{"compound": "W (110), bare", "system": "reaction Hf(OtBu)4 → C16H35HfO4* + H* (by C-H scission; Hf(OtBu)4 = tetrakis(tert-butoxo)hafnium) at a full inhibitor layer of acetylacetone (enol) (bound by Hacac → C5H7O2* + ½ H2; 2.7 per nm²), less one molecule per cell,, 1.48 nm² cell", "method": "r2SCAN+rVV10", "Bader charge of the reacting W atom at the transition state [e]": 0.27, "Bader charge of the reacting C atom at the transition state [e]": -0.25, "Bader charge of the reacting H atom at the transition state [e]": -0.15}